Computed values

Lu1 O4 Ta1 in P4̄m2 by GGA-PBE -> formation enthalpy -3.0 eV atom⁻¹
Al4GeSiS10 in Pmn21 by PET-OMat-S (machine-learned potential) -> formation enthalpy -0.7 eV atom⁻¹
Ag1 Cu1 In1 Sn1 in Pm by GGA-PBEsol -> formation enthalpy 0.1 eV atom⁻¹
C1 O2 in P6₂22 by GGA-PBEsol -> formation enthalpy -0.7 eV atom⁻¹
C2 Ge2 Si3 Zr1 in R3m by r²SCAN (remark: doubtful: it includes the strain energy of another functional's geometry) -> formation enthalpy 0.1 eV atom⁻¹
Ni1 Pd2 Sn1 in Pmmn by GGA-PBEsol -> formation enthalpy -0.4 eV atom⁻¹
CaSc2Si2 in P4mm by PET-OMAD-S+D3(BJ) (machine-learned potential) -> formation enthalpy -0.2 eV atom⁻¹
Hf1 O8 Ti1 Zr2 in I4̄2m by MACE-MPA-0 (machine-learned potential) -> formation enthalpy -3.5 eV atom⁻¹
Ga3 In1 O6 in R3 by revPBE -> formation enthalpy -1.6 eV atom⁻¹
N1 Ni3 in P6₃22 by r²SCAN -> formation enthalpy 0.0 eV atom⁻¹
Bi2 Na1 O4 Rb1 in C2 by SevenNet-0+D3(BJ) (machine-learned potential) (remark: doubtful: it relaxed to a cell whose proportions differ from the given one's by over 8%) -> formation enthalpy -1.4 eV atom⁻¹
Cd2 S3 Se1 Zn2 in P3m1 by GGA-PBEsol -> formation enthalpy -0.7 eV atom⁻¹
Al1 Sb1 in I4̄m2 by r²SCAN -> formation enthalpy 0.1 eV atom⁻¹; vs measured: Al1 Sb1 (zincblende, F-43m): formation enthalpy = -50.4 kJ/mol (298.15 K)
Mn2 Si1 V1 in Fm3̄m by LDA (remark: doubtful: it includes the strain energy of another functional's geometry) -> formation enthalpy -0.6 eV atom⁻¹
Mo1 Si4 Ti1 in Amm2 by MS2 (remark: doubtful: it includes the strain energy of another functional's geometry) -> formation enthalpy -0.2 eV atom⁻¹
K1 La1 O6 Ru2 in P4/mmm by GGA-PBE (remark: doubtful: it includes the strain energy of another functional's geometry) -> formation enthalpy -1.7 eV atom⁻¹